Calculated properties

Compound & System & Method & Remark & ΔE$_{HOMO}$ relative to the polar Pca2_1 film, aligned at the anions [eV] & CBM position referenced to the CBM of the polar Pca21 film, using anion alignment [eV] \\
\hline
polar orthorhombic Hf$_{0.5}$Zr$_{0.5}$O$_{2}$ (space group 29) with cation-site Y at 6.25% and compensating O vacancies on 1.56% of the O sublattice & on a (111) polar-phase template at +3% epitaxial strain, in its own energetically favored orientation, one Hf$_{15}$Zr$_{15}$Y$_{2}$O$_{63}$ quasirandom configuration & HSE06 on r2SCAN+rVV10 geometries & not checked against measurements & 0.00 & 0.00 \\
Ca:ZrO$_{2}$ in the antipolar Pbca phase, 3.12 cation% Ca, with compensating V_O on 1.56% of O sites & on a (001) polar-phase template at -2% epitaxial strain, in its own energetically favored orientation, one Zr$_{31}$CaO$_{63}$ quasirandom configuration & HSE06 on r2SCAN+rVV10 geometries & not checked against measurements & -0.14 & 0.04 \\
monoclinic (P21/c) ZrO2 with Gd on 6.25% of the cation sites and compensating vacancies on 1.56% of the O sites & clamped to the polar phase's (001) plane at +3% biaxial strain, in its own lowest orientation, one quasi-random Zr30Gd2O63 cell & HSE06 on r2SCAN+rVV10 geometries & not checked against measurements; 4f levels left out & 0.03 & 0.27 \\
polar orthorhombic Hf$_{0.5}$Zr$_{0.5}$O$_{2}$ (space group 29) with cation-site Al at 6.25% and compensating O vacancies on 1.56% of the O sublattice & on a (111) polar-phase template at -1% epitaxial strain, in its own energetically favored orientation, one Hf$_{15}$Zr$_{15}$Al$_{2}$O$_{63}$ quasirandom configuration & HSE06 on r2SCAN+rVV10 geometries & not checked against measurements & 0.00 & 0.00 \\